Computed values

Ba2Au4Ga3Sn in P-4m2 | r2SCAN meta-GGA | number of electrons in occupied 4p states per Ga atom 2.5 | barycentre of the filled part of the Ga 4p band referenced to the Fermi energy -2.92 eV | number of electrons in occupied 5s states per Sn atom 1.6 | barycentre of the filled part of the Sn 5s band referenced to the Fermi energy -7.30 eV | number of electrons in occupied 5p states per Sn atom 3.0 | barycentre of the filled part of the Sn 5p band referenced to the Fermi energy -2.92 eV
Ag3 Ba1 Si1 in I4mm, #107 | r2SCAN meta-GGA | number of electrons in occupied 5p states per Ba atom 6.0 | barycentre of the filled part of the Ba 5p band referenced to the Fermi energy -13.73 eV | number of electrons in occupied 4d states per Ag atom 9.8 | barycentre of the filled part of the Ag 4d band referenced to the Fermi energy -4.98 eV | number of electrons in occupied 3p states per Si atom 3.7 | barycentre of the filled part of the Si 3p band referenced to the Fermi energy -2.43 eV
Bi1 La6 P2 S3 in C2/m, #12 | r²SCAN+rVV10 | number of electrons in occupied 5d states per La atom 2.0 | number of electrons in occupied 4f states per La atom 0.2 | barycentre of the filled part of the La 4f band referenced to the Fermi energy -2.31 eV | number of electrons in occupied 6s states per Bi atom 1.5 | barycentre of the filled part of the Bi 6s band referenced to the Fermi energy -10.73 eV | number of electrons in occupied 6p states per Bi atom 3.6
Ag2 Ti1 Zr2 in Cmmm, #65 | r2SCAN meta-GGA | number of electrons in occupied 4d states per Zr atom 3.3 | barycentre of the filled part of the Zr 4d band referenced to the Fermi energy -1.37 eV | number of electrons in occupied 3d states per Ti atom 2.8 | barycentre of the filled part of the Ti 3d band referenced to the Fermi energy -1.14 eV | number of electrons in occupied 4d states per Ag atom 9.8 | barycentre of the filled part of the Ag 4d band referenced to the Fermi energy -4.87 eV
Mn1 O11 Pb5 Sb2 in Cmcm, #63 | r²SCAN+U | number of electrons in occupied 5s states per Sb atom 0.7 | occupied Sb 5s band centre relative to the VBM -8.58 eV | number of electrons in occupied 5p states per Sb atom 1.1 | occupied Sb 5p band centre relative to the VBM -5.12 eV | number of electrons in occupied 2p states per O atom 5.0 | occupied O 2p band centre relative to the VBM -3.03 eV
LiSr4B3N6 in Im-3m | r2SCAN meta-GGA | number of electrons in occupied 2p states per B atom 1.6 | occupied B 2p band centre relative to the VBM -3.14 eV | number of electrons in occupied 2p states per N atom 4.4 | occupied N 2p band centre relative to the VBM -2.27 eV
K2 O6 Ta1 W1 in Fm-3m, #225 | r²SCAN+U | number of electrons in occupied 3p states per K atom 5.9 | barycentre of the filled part of the K 3p band referenced to the Fermi energy -13.89 eV | number of electrons in occupied 5d states per Ta atom 2.5 | barycentre of the filled part of the Ta 5d band referenced to the Fermi energy -6.05 eV | number of electrons in occupied 5d states per W atom 3.2 | barycentre of the filled part of the W 5d band referenced to the Fermi energy -6.06 eV
Au6 Ca5 in Immm, #71 | r2SCAN meta-GGA | number of electrons in occupied 5d states per Au atom 9.9 | barycentre of the filled part of the Au 5d band referenced to the Fermi energy -4.78 eV
B6 Ba7 Cr1 O18 in P-1, #2 | r²SCAN+U | number of electrons in occupied 5p states per Ba atom 5.9 | occupied Ba 5p band centre relative to the VBM -10.48 eV | number of electrons in occupied 3d states per Cr atom 4.0 | occupied Cr 3d band centre relative to the VBM -3.04 eV | number of electrons in occupied 2p states per B atom 1.1 | occupied B 2p band centre relative to the VBM -3.94 eV
Ge1 Si1 Y2 Zn2 in Pmmn, #59 | r2SCAN meta-GGA | number of electrons in occupied 4p states per Ge atom 3.7 | barycentre of the filled part of the Ge 4p band referenced to the Fermi energy -2.83 eV | number of electrons in occupied 3p states per Si atom 3.6 | barycentre of the filled part of the Si 3p band referenced to the Fermi energy -2.90 eV
Cu1 Hf1 Rh1 Zr1 in Amm2, #38 | r2SCAN meta-GGA | number of electrons in occupied 3d states per Cu atom 9.6 | barycentre of the filled part of the Cu 3d band referenced to the Fermi energy -3.73 eV
Ca2ScPd4Sn3 in P-4m2 | r2SCAN meta-GGA | number of electrons in occupied 5p states per Sn atom 3.2 | barycentre of the filled part of the Sn 5p band referenced to the Fermi energy -2.74 eV
Hg1 K1 Sb1 Te3 in Cmc2₁, #36 | r²SCAN+rVV10 | number of electrons in occupied 3p states per K atom 6.0 | occupied K 3p band centre relative to the VBM -14.42 eV | number of electrons in occupied 5d states per Hg atom 10 | occupied Hg 5d band centre relative to the VBM -7.17 eV | number of electrons in occupied 5s states per Sb atom 1.9 | occupied Sb 5s band centre relative to the VBM -8.82 eV
Co6 Fe1 Ti5 in Immm, #71 | r2SCAN meta-GGA | number of electrons in occupied 3d states per Ti atom 3.0 | barycentre of the filled part of the Ti 3d band referenced to the Fermi energy -2.44 eV | number of electrons in occupied 3d states per Fe atom 6.5 | barycentre of the filled part of the Fe 3d band referenced to the Fermi energy -3.75 eV | number of electrons in occupied 3d states per Co atom 7.8 | barycentre of the filled part of the Co 3d band referenced to the Fermi energy -2.73 eV
Mg1 Pt1 Sr1 Zn2 in Imm2, #44 | r2SCAN meta-GGA | number of electrons in occupied 5d states per Pt atom 9.5 | barycentre of the filled part of the Pt 5d band referenced to the Fermi energy -3.16 eV | number of electrons in occupied 3d states per Zn atom 10 | barycentre of the filled part of the Zn 3d band referenced to the Fermi energy -7.39 eV
La4C2Cl5 in Immm | r²SCAN+rVV10 | number of electrons in occupied 5d states per La atom 1.8 | barycentre of the filled part of the La 5d band referenced to the Fermi energy -3.69 eV | number of electrons in occupied 4f states per La atom 0.2 | barycentre of the filled part of the La 4f band referenced to the Fermi energy -2.97 eV | number of electrons in occupied 2p states per C atom 3.0 | barycentre of the filled part of the C 2p band referenced to the Fermi energy -3.64 eV
Ge1 I6 Sr1 Tl2 in R3, #146 | r²SCAN+rVV10 | number of electrons in occupied 6s states per Tl atom 2.0 | occupied Tl 6s band centre relative to the VBM -3.98 eV | number of electrons in occupied 6p states per Tl atom 0.9 | number of electrons in occupied 4s states per Ge atom 2.0 | occupied Ge 4s band centre relative to the VBM -6.33 eV | number of electrons in occupied 4p states per Ge atom 1.8
Mn3 Sc2 Si4 in P2₁/c, #14 | r2SCAN meta-GGA | number of electrons in occupied 3d states per Sc atom 2.1 | barycentre of the filled part of the Sc 3d band referenced to the Fermi energy -2.36 eV | number of electrons in occupied 3d states per Mn atom 5.9 | barycentre of the filled part of the Mn 3d band referenced to the Fermi energy -2.50 eV | number of electrons in occupied 3p states per Si atom 3.1 | barycentre of the filled part of the Si 3p band referenced to the Fermi energy -3.66 eV
N3 O1 Sn4 Ti8 in P-3m1, #164 | r2SCAN meta-GGA | number of electrons in occupied 2p states per O atom 4.9 | barycentre of the filled part of the O 2p band referenced to the Fermi energy -7.84 eV | number of electrons in occupied 2p states per N atom 4.1 | barycentre of the filled part of the N 2p band referenced to the Fermi energy -5.64 eV
Ag1 Ca1 Cl6 Mn1 in P-31c, #163 | r²SCAN+U | number of electrons in occupied 4d states per Ag atom 9.7 | barycentre of the filled part of the Ag 4d band referenced to the Fermi energy -2.49 eV | number of electrons in occupied 3d states per Mn atom 5.1 | barycentre of the filled part of the Mn 3d band referenced to the Fermi energy -3.63 eV | number of electrons in occupied 3p states per Cl atom 5.6 | barycentre of the filled part of the Cl 3p band referenced to the Fermi energy -2.43 eV
Co4 Ge12 In1 La7 in P4/m, #83 | r2SCAN meta-GGA | number of electrons in occupied 5d states per La atom 2.3 | barycentre of the filled part of the La 5d band referenced to the Fermi energy -2.59 eV | number of electrons in occupied 4f states per La atom 0.2 | barycentre of the filled part of the La 4f band referenced to the Fermi energy -1.62 eV | number of electrons in occupied 3d states per Co atom 7.9 | barycentre of the filled part of the Co 3d band referenced to the Fermi energy -1.58 eV
Ag3 Br6 Cl2 Ru1 in C2/m, #12 | r²SCAN+rVV10 | number of electrons in occupied 3p states per Cl atom 5.5 | barycentre of the filled part of the Cl 3p band referenced to the Fermi energy -3.10 eV
Ga2 Ge1 Y5 in I4/mcm, #140 | r2SCAN meta-GGA | number of electrons in occupied 4d states per Y atom 2.0 | barycentre of the filled part of the Y 4d band referenced to the Fermi energy -1.68 eV | number of electrons in occupied 4s states per Ga atom 1.1 | barycentre of the filled part of the Ga 4s band referenced to the Fermi energy -6.43 eV | number of electrons in occupied 4p states per Ga atom 2.5 | barycentre of the filled part of the Ga 4p band referenced to the Fermi energy -1.81 eV
Fr1 K2 O8 P2 Yb1 in P-3m1, #164 | r2SCAN meta-GGA | number of electrons in occupied 3p states per K atom 6.0 | occupied K 3p band centre relative to the VBM -12.02 eV | number of electrons in occupied 5d states per Yb atom 1.3 | occupied Yb 5d band centre relative to the VBM -3.78 eV | number of electrons in occupied 4f states per Yb atom 13 | occupied Yb 4f band centre relative to the VBM -1.26 eV